* Zn4CdMgO6 (space group Cm), -2.4% axial strain in the [010] direction: mBJ electron effective mass 0.36 m_e
* SnSi2Ge3 (space group Cc), +0.75% biaxial strain in the (001) plane: PET-MAD-S 1.6 (machine-learned potential) energy relative to the unstrained cell 1.299 meV/atom, mean in-plane stress, positive in tension 1.129 GPa